Simulation summary

formula  system  method  remark  result
COOH* → CO* + OH* on Rh(211)  -  optB88-vdW//rev-vdW-DF2  the same calculation in rev-vdW-DF2 missed its lab check  activation barrier from the adsorbed reactant 0.46 eV
(Zn, Si)-codoped w-Al<sub>0.75</sub>Sc<sub>0.25</sub>N with Zn on 2.08% and Si on 2.08% of cation sites  zero stress, one Al<sub>34</sub>Sc<sub>12</sub>SiZnN<sub>48</sub> SQS supercell, best unconstrained minimum-energy path found for switching 48 f.u.  r2SCAN+rVV10  -  volume per cation site (at the transition state) 22.75 Å³; c/a ratio (at the transition state) 1.552; calculated band gap (at the transition state) 3.16 eV
SiClF<sub>2</sub>_ads → SiClF_ads + F_ads on silicon-terminated NiSi<sub>2</sub>(111)  -  r2SCAN+rVV10//rev-vdW-DF2  the same calculation in rev-vdW-DF2 missed its lab check  activation barrier from the adsorbed reactant 1.10 eV
clean Mo(110) compared with amorphous HfO<sub>2</sub> with an OH density of 6.7 nm⁻²  initial uptake of MoCl5 after the inhibitor (dimethylamino)trimethylsilane (100 Pa; a full layer wherever it stays), precursor pressure of 10 Pa  transition-state theory on rev-vdW-DF2//r2SCAN+rVV10 (no better than guessing on published processes)  this method missed its lab check on sticking probabilities; first steps on ideal surfaces, not a film's selectivity; one patch of a glass that a learned potential made; this approach missed its lab check on selectivity; uptake on Mo(110) may be too high  log10 of the uptake rate on Mo(110) over that on HfO2 (250 °C) 7.5